When the (553) surface of Co [Fm-3m] (unreconstructed, vicinal to (111)) is calculated with LDA on rescaled PBEsol geometries (remark: not checked against measurements), the E_vac − EF is 5.12 eV. Experiment gives Co (fcc, Fm-3m) a work function of 5 eV.